Computed values

AgMgMnCl6 [P-31c] by r²SCAN+U -> nearest-neighbour bond length d(Mn–Cl) 2.45 angstrom, nearest-neighbour bond length d(Mg–Cl) 2.50 angstrom, nearest-neighbour bond length d(Ag–Cl) 2.68 angstrom
trigonal LiGeSbTe3 [P3m1] by r²SCAN+rVV10 shifted to the HSE06 gap -> computed absorption threshold measured from the band-gap energy 0.12 eV, energy at which direct absorption first reaches 10 per micrometre 1.28 eV, direct contribution to the absorption coefficient at 589 nm 97 per μm, ideal solar conversion efficiency of a 0.5 micron thick PV cell without phonon-assisted absorption 29.0 %